DFT results

We ran DFT (PBEsol) on the (11-20) surface plane of FeCoPt (P3m1) (film 4.0 angstroms in thickness) and found that its total magnetic moment per atom is 1.71 μB per atom.
When a sheet of BiSbTe3 (C2/m) (1 layer) is calculated with PBE+D3(BJ), the cleavage energy is 0.47 J m⁻².
When the (110) surface of AlN (Fm-3m) (5.7 Å film) is calculated with SCAN, the surface formation energy is 3.43 J m⁻².
When CdInGaSe4 (I-4) is calculated with PET-OMAD-S+D3(BJ) (machine-learned potential), the Voigt–Reuss–Hill shear modulus is 19.55 GPa, the VRH Young's modulus is 50.68 GPa, the C<sub>11</sub> is 58.15 GPa, the C<sub>12</sub> is 36.70 GPa, the C<sub>13</sub> is 33.30 GPa and the C<sub>33</sub> is 51.46 GPa.